Computed values

Q: What does PBE0-D3(BJ) give for the gas-phase reaction Ge(OiPr)4 + H2S → Ge(OiPr)3(SH) + iPrOH?
A: The transition-state imaginary wavenumber (magnitude) is 387 1/cm, the dTS(S-H), breaking bond is 1.703 Å, the dTS(Ge-O), breaking bond is 1.870 Å, the TS O-H bond distance (bond being made) is 1.133 Å and the TS Ge-S bond distance (bond being made) is 2.906 Å.

Task: estimate the PBE0-D3(BJ) result for the gas-phase reaction Ti(NHEt)(NMe2)3 → TiH(NMe2)3 + HN=CHMe.
Answer: transition-state imaginary wavenumber (magnitude) 84 1/cm, dTS(C-H), breaking bond 2.236 Å, dTS(Ti-N), breaking bond 2.265 Å and TS Ti-H bond distance (bond being made) 1.768 Å

Task: estimate the PBE0-D3(BJ) result for the gas-phase reaction SiMe3(NHiPr) → SiHMe3 + HN=CMe2.
Answer: transition-state imaginary wavenumber (magnitude) 654 1/cm, dTS(C-H), breaking bond 1.475 Å, dTS(Si-N), breaking bond 2.169 Å and TS Si-H bond distance (bond being made) 1.629 Å

Q: What does PBE0-D3(BJ) give for the gas-phase reaction NbCl5 + H2O → NbCl4(OH) + HCl?
A: The transition-state imaginary wavenumber (magnitude) is 545 1/cm, the dTS(O-H), breaking bond is 1.396 Å, the dTS(Nb-Cl), breaking bond is 2.791 Å, the TS Cl-H bond distance (bond being made) is 1.423 Å and the TS Nb-O bond distance (bond being made) is 2.025 Å.